SiF4 precursor or reactant on an unpassivated β-Si3N4(0001) surface, coverage 0.67 per nm², reacted: split into SiF3 (on N and Si) and F (on Si), 1 Si-F bond opened
functional: HSE06-D3//r2SCAN+rVV10
remark: not checked against measurements; the surface is metastable, as it has a lower form; other products may be lower
reactive adsorption energy from the gas (negative if exothermic): -4.10 eV

titanium nitride [Fm-3m, No. 225], Ga diffusion by exchange with a vacancy, substitutional on the N site, paired with a N vacancy, chemical potentials limited by the elemental phases or spontaneous vacancy formation, competing compounds neglected
functional: optB86b-vdW on r2SCAN geometries
remark: the same calculation in r2SCAN missed its lab check; diffusion in real samples may be far faster
activation energy of diffusion with equilibrium vacancies (Ti-rich): 2.83 eV
activation energy of diffusion with equilibrium vacancies (N-rich): 5.34 eV